First-principles data

With revPBE+D3(BJ), we obtain for the (11-20) surface plane of hexagonal ordered CaCl₁.₅Br₀.₅ (P-6m2, #187) (9.4 Å thick film) an ionization potential of 6.03 eV.

With DFT (PBEsol), we obtain for a neutral vacant O site in cristobalite silicon(IV) oxide (P4₁2₁2, #92) (24 atoms per supercell) (remark: doubtful) a largest shift of a host atom of 1.012 Å.